Hf2O8TiZr (#3), uniaxial [001] strain of +1.6%, laterally clamped / DFT-HSE06 / calculated band gap 4.49 eV
cotunnite-type BaH2, [100] axis strained uniaxially by -1.2% / DFT-PBEsol (remark: without LO-TO splitting) / highest zone-center phonon frequency 970 cm-1
HgSe (#216), at the lattice parameters of HgS / DFT-PBEsol / bulk modulus 94 GPa; vs experiment: unstrained HgSe (F-43m): bulk modulus 48.3 GPa
Al2CdO6Sn (#164), ε_biax = -1.5% in the (0001) plane / r2SCAN+D3(BJ) / lattice constant a 3.107 Å / lattice constant c 13.79 Å / density 5.489 g/cm³ / mean distance to the nearest neighbour 1.896 Å / shortest distance from Al to its first shell of neighbours 1.692 Å / longest distance from Al to its first shell of neighbours 1.865 Å
Co2CrO5 (Cmcm) / PBE+U / volume 10.2 Å³/atom
Cd2ZnSeTe2 (Imm2), +2% biaxial strain in the (100) plane / HSE06@PBE / calculated smallest direct gap 1.052 eV
InSe4V (#31), ε_biax = -1.6% in the (001) plane / PBE+D3(BJ) / energy relative to the unstrained cell 3.973 meV/atom / mean in-plane stress, positive in tension -1.708 GPa
GePd2Pt2Si3 (#6) / DFT-r2SCAN / volume 15.3 Å³/atom
HfTiSe6, sheet, on the lattice of HfTiS6 / DFT-HSE06 (remark: doubtful: this k-mesh is coarse for a metal) / work function 5.81 eV
C3GeSi4 (#8), applied [100]–[010] shear of +1.2% / DFT-PBE / density of states within about 0.2 eV of the Fermi level 0.140 states/eV per atom / energy relative to the unstrained cell 0.590 meV/atom / shear stress 1.141 GPa
TaVN2 (P-6m2), P-6m2 order with 100% unlike pairs / SCAN / density of states within about 0.4 eV of the Fermi level 0.562 states/eV per atom
TiV (I41/amd) / MACE-MPA-0 (machine-learned potential) / formation energy 0.11 eV/atom
BaSrFeH6 (F-43m) / DFT-PBE / calculated band gap 1.15 eV
As3BiMg6 (#166) / DFT-PBEsol / lowest optical phonon at the zone centre (negative if imaginary) -56.08 cm⁻¹
Fe2S3 (R-3c), +3% uniaxial strain along [0001] / DFT-PBEsol (remark: doubtful) / density of states within about 0.2 eV of the Fermi level 0.499 states/eV per atom
MoNbO5 (#38), [001] axis strained uniaxially by -1% / DFT-PBE / net magnetic moment 0.08 μB/atom
ZnSiN2 (P3m1) / GW (G0W0@PBE) / calculated band gap 1.78 eV
MgZn4O5 (P3m1), +2% uniaxial strain along [1-100] / DFT-PBEsol / mean electron effective mass 0.19 m_e
In4GaBSb6 (Cm) / DFT (LDA) / volume 29.7 Å³/atom
chalcopyrite CuGaTe2 / PET-OMAD-S (machine-learned potential) / volume 26.9 Å³/atom
Cd2MgO3 (#156) / DFT (LDA) / calculated band gap 0.00 eV
TaAs (I41md), -1% biaxial strain in the (001) plane / DFT-PBEsol / lattice constant a 3.398 Å / lattice constant c 11.73 Å / density 12.55 g/cm³ / mean distance to the nearest neighbour 2.592 Å / shortest distance from As to its first shell of neighbours 2.592 Å / longest distance from As to its first shell of neighbours 2.593 Å; vs experiment: unstrained TaAs (NbAs type, I41md): a = 3.437, c = 11.656 Å
NbRu2Si2Zr (#6), [100] axis strained uniaxially by -2% / DFT-PBE / density of states within about 0.4 eV of the Fermi level 0.605 states/eV per atom / energy relative to the unstrained cell 4.179 meV/atom / uniaxial stress, positive in tension -4.318 GPa
Ga7InSSe7 (#156) / PET-OMAD-S+D3(BJ) (machine-learned potential) / lowest optical phonon at the zone centre (negative if imaginary) 14.73 cm⁻¹
orthorhombic perovskite GeMgO3, ε_biax = +0.5% in the (001) plane / rigid-ion Morse (force field) / energy relative to the unstrained cell 0.646 meV/atom / mean in-plane stress, positive in tension 2.182 GPa
BiSe4Ta (#65) / r2SCAN+SOC (remark: doubtful: it includes the strain energy of another functional's geometry) / formation energy -0.39 eV/atom
trigonal Te (P3221) / HSE06@PBE / calculated smallest direct gap 0.544 eV; vs experiment: band gap 0.33 eV (298 K)
B2CdI8 (#164), at the lattice parameters of ZnB2I8 / PBE+D3(BJ) / mean electron effective mass 0.58 m_e
ferroelectric LiTaO3 (R3c) / DFT (LDA) (remark: without LO-TO splitting) / highest zone-center phonon frequency 925 cm-1
GeN4Si2 (#9), [001] axis strained uniaxially by -1% / DFT-PBEsol / lattice constant a 6.523 Å / lattice constant b 9.352 Å / lattice constant c 5.629 Å / density 4.347 g/cm³ / mean distance to the nearest neighbour 1.749 Å / shortest distance from N to its first shell of neighbours 1.720 Å
FeLa2O6Sc (#148), P = 20 GPa / DFT-PBEsol (remark: doubtful) / volume 10.8 Å³/atom
ordered In1.5Ga0.5O3 (#146) / HSE06@PBE / calculated band gap 2.68 eV